DFT results

With r²SCAN+rVV10, we obtain for a surface F atom (bonded to Si, and to Al of the adsorbate; level with the adsorbate-free surface's top heavy atom) beside reacted AlMe2Cl (split into CH3AlClF (with F from the slab, on F) and CH3 (on Si)) on 2×1-reconstructed Si(100) slab with both atoms of every dimer singly F-terminated (coverage 0.85 per nm²) (remark: other products may be lower) a d_F-Si of 1.72 angstrom and a F–Al bond length to the adsorbate of 1.92 angstrom.